- dissociation of adsorbed BHOC(CF3)(CHC(CF3)(O)) into adsorbed BOC(CF3)(CHC(CF3)(O)) and an adsorbed H atom on the (211) surface of Rh: harmonic transition-state theory on rev-vdW-DF2 (remark: this method missed its lab check on barriers) log10 kf(200 °C) in s⁻¹ 12.0, log10 kf(300 °C) in s⁻¹ 12.2, log10 kf(400 °C) in s⁻¹ 12.4, log10 of the reverse rate constant in s⁻¹ at 300 °C, per site at unit coverages 5.6
- reaction Ru(acac)* → Ru(CH3C(O)CHC(CH2)O)* + H* on Ru(10-11), acac: acetylacetonate: harmonic transition-state theory on r²SCAN+rVV10//rev-vdW-DF2 (remark: the same calculation in rev-vdW-DF2 missed its lab check on barriers; close to its periodic image, so may depend on the cell's size; the barrier may be too low, as DFT didn't follow the whole path) log10 kf(200 °C) in s⁻¹ 10.5, log10 kf(300 °C) in s⁻¹ 10.8, log10 kf(400 °C) in s⁻¹ 11.1, log10 of the reverse rate constant in s⁻¹ at 300 °C, per site at unit coverages 4.6
- dissociation of adsorbed Mo(CH2CHCH2) into adsorbed Mo(CH2CCH2) and H on Mo(111): harmonic transition-state theory on RPBE//rev-vdW-DF2 log10 kf(200 °C) in s⁻¹ 3.3, log10 kf(300 °C) in s⁻¹ 4.9, log10 kf(400 °C) in s⁻¹ 6.1, log10 of the reverse rate constant in s⁻¹ at 300 °C, per site at unit coverages 5.3
- the reaction Ir(EtCp)(cod)* → Ir(EtCp)* + cod* on Ir(111) precovered with 7.4 O per nm², 1.61 nm² cell, cod: 1,5-cyclooctadiene: harmonic transition-state theory on r²SCAN+rVV10//rev-vdW-DF2 (remark: the same calculation in rev-vdW-DF2 missed its lab check on clean surfaces' barriers; includes a transfer of charge that depends on the cell, and is probably overstated; DFT didn't follow the whole path; may be too fast, as any rise to the separated fragments isn't counted) log10 kf(200 °C) in s⁻¹ -6.1, log10 kf(300 °C) in s⁻¹ -2.6, log10 kf(400 °C) in s⁻¹ -0.2
- reaction SiN(CH3)2* + H* → HN(CH3)2* + Si* on Si-terminated C54-TiSi2(111): harmonic transition-state theory on r²SCAN+rVV10//rev-vdW-DF2 (remark: the same calculation in rev-vdW-DF2 missed its lab check on barriers; the saddle is only one stage's, and another may be higher; DFT didn't follow the whole path) log10 of the forward rate constant in s⁻¹ at 200 °C, per site at unit coverages 0.8, log10 of the forward rate constant in s⁻¹ at 300 °C, per site at unit coverages 2.8, log10 of the forward rate constant in s⁻¹ at 400 °C, per site at unit coverages 4.3
- SiH3N(CH3)2* → N(CH3)2* + SiH3* on the Si-terminated (10-11) surface of hexagonal MoSi2: harmonic transition-state theory on RPBE//rev-vdW-DF2 (remark: the reactant is unbound in this method, so this means little) log10 kf(200 °C) in s⁻¹ 6.3, log10 kf(300 °C) in s⁻¹ 7.3, log10 kf(400 °C) in s⁻¹ 8.0
- formation of Al(N(CH3)2)* and Cl* from Al(N(CH3)2)Cl* on the RhAl(110) surface terminated by aluminum and rhodium: harmonic transition-state theory on rev-vdW-DF2 (remark: this method missed its lab check on barriers) log10 kf(200 °C) in s⁻¹ 6.9, log10 kf(300 °C) in s⁻¹ 8.1, log10 kf(400 °C) in s⁻¹ 9.0, log10 of the reverse rate constant in s⁻¹ at 300 °C, per site at unit coverages 11.0
- reaction iPr-amd* → CH3CH(CH3)NC(CH2)NCH(CH3)CH3* + H* on Ni/Si-terminated NiSi(111), iPr-amd: N,N'-diisopropylacetamidinate: harmonic transition-state theory on r²SCAN+rVV10//rev-vdW-DF2 (remark: the same calculation in rev-vdW-DF2 missed its lab check on barriers) log10 kf(200 °C) in s⁻¹ -0.2, log10 kf(300 °C) in s⁻¹ 2.2, log10 kf(400 °C) in s⁻¹ 3.8, log10 of the reverse rate constant in s⁻¹ at 300 °C, per site at unit coverages 1.7
- CH3NCH2* -> CH3NCH* + H* on δ-Ni2Si(100) with Ni termination, in the b < a < c setting: harmonic transition-state theory on RPBE//rev-vdW-DF2 log10 kf(200 °C) in s⁻¹ 7.8, log10 kf(300 °C) in s⁻¹ 8.5, log10 kf(400 °C) in s⁻¹ 9.1, log10 of the reverse rate constant in s⁻¹ at 300 °C, per site at unit coverages 9.0, log10 of the reaction probability per gas-surface collision at 300 °C -1.5
- CH3 + O → CH2 + OH reaction with all species adsorbed on Cu(111): harmonic transition-state theory on rev-vdW-DF2 (remark: this method missed its lab check on barriers) log10 of the forward rate constant in s⁻¹ at 200 °C, per site at unit coverages 2.2, log10 of the forward rate constant in s⁻¹ at 300 °C, per site at unit coverages 4.1, log10 of the forward rate constant in s⁻¹ at 400 °C, per site at unit coverages 5.4, log10 of the reverse rate constant in s⁻¹ at 300 °C, per site at unit coverages 5.4